According to DFT-PBEsol, Mo2Lu2C3 (space group C2/m, no. 12) (+1.5% biaxial strain in the (001) plane, other dimensions held) has a density of states within about 0.2 eV of the Fermi level of 0.316 states/eV per atom, an energy relative to the unstrained cell of 8.169 meV/atom and a mean in-plane stress, positive in tension of 6.292 GPa. According to N12, CuAg9 (space group P4/m, no. 83) has a density of states within about 0.2 eV of the Fermi level of 0.273 states/eV per atom.